First-principles data

When an isolated slab with 3 metal-atom layers built from bulk P21/c Hf0.5Zr0.5O2 in the (110) orientation (layered order with Hf and Zr each on every other plane, no surface passivation) is calculated with r2SCAN+rVV10 (remark: not checked against measurements; it may have no barrier to the lower form; only metastable; the k-mesh can miss a band edge), the bulk-referenced EA on the higher-vacuum-level side of the slab is 1.66 eV and the electron affinity χ of the lower-E_vac face, referenced to the bulk conduction band minimum is 1.61 eV.